- zinc-blende InP [F-43m], (V_P + N_P) complex, in the q = -1 charge state: r2SCAN (remark: such values missed their lab check, which had only other elements; one k-point can split like atoms by about 0.3 eV) initial-state P 2p core-level shift (CLS, binding-energy scale) from pristine bulk for one atom in the shell 3.3 Å from the defect center, higher in value of the shell's 2 site classes -0.07 eV, initial-state ΔBE(P 2p) vs. defect-free crystal (single atom at r = 3.5 Å from defect center) -0.34 eV, initial-state ΔBE(P 2p) vs. defect-free crystal (single atom at r = 3.6 Å from defect center) -0.38 eV, mean initial-state In 3d binding energy shift of 2 atoms at 4.1 Å from the defect centre, relative to the pristine crystal -0.02 eV, initial-state ΔBE(In 3d) vs. defect-free crystal (single atom at r = 4.5 Å from defect center) -0.35 eV, initial-state ΔBE(P 2p) vs. defect-free crystal (single atom at r = 4.6 Å from defect center) -0.22 eV